DFT results

CB electrons in K2H7P3O9 (No. 2) was studied in r2SCAN + spin-orbit coupling, where its Seebeck coefficient at 300 K and a carrier concentration of 1e+18 cm⁻³ equals -681 uV/K, its Seebeck coefficient at 300 K and a carrier concentration of 1e+19 cm⁻³ equals -483 uV/K, its Seebeck coefficient at 300 K and a carrier concentration of 1e+20 cm⁻³ equals -284 uV/K and its Seebeck coefficient at 300 K and a carrier concentration of 1e+21 cm⁻³ equals -80 uV/K.

Within r²SCAN, K5Hf2F13 (No. 12) is found to have a potassium phonon band centre of 142 cm⁻¹, a hafnium phonon band centre of 167 cm⁻¹ and a fluorine phonon band centre of 283 cm⁻¹.